Computed values

crystal & space group & case & theory & remark & atomic spin population (Voronoi partitioning) [electrons] \\
\hline
Si & - & indium-gallium pair (In$_{\mathrm{Si}}$–Ga$_{\mathrm{Si}}$), charge -1, spin 1/2, about C3v symmetry, nucleus: Si with 4 Si at 2.35 to 2.36 Å, 5.78 Å from the atom with the most spin, mean of 3 alike & r2SCAN on HSE06 geometries & - & 0.016 \\
beta-N$_4$Si$_3$ & P6$_3$/m & carbon-for-silicon substitution (C$_{\mathrm{Si}}$), charge -1, spin 1/2, about C1 symmetry, nucleus: Si with 4 N at 1.72 to 1.75 Å, 2.72 Å from the atom with the most spin & DD-PBE0 on HSE06 geometries & this charge is never the stable one & 0.014 \\
α-quartz O$_2$Si & P3$_2$21 & hydrogen-gallium pair (H$_{\mathrm{i}}$–Ga$_{\mathrm{Si}}$), charge -1, spin 1/2, about C1 symmetry, nucleus: O with 1 Si at 1.59 Å, 1 H at 1.66 Å and 1 Ga at 1.93 Å, 1.93 Å from the atom with the most spin & r2SCAN on HSE06 geometries & this charge is never the stable one & 0.083 \\
4H-CSi & - & vacancy-fluorine pair (Vac$_{\mathrm{C}}$–F$_{\mathrm{C}}$), 4H polytype, charge 0, spin 1/2, on the quasi-cubic site of C and the quasi-cubic site of C, about C1 symmetry, nucleus: F with 2 Si at 1.80 to 1.86 Å, part of the defect, 2.57 Å from the atom with the most spin & PBEsol on HSE06 geometries & - & 0.091 \\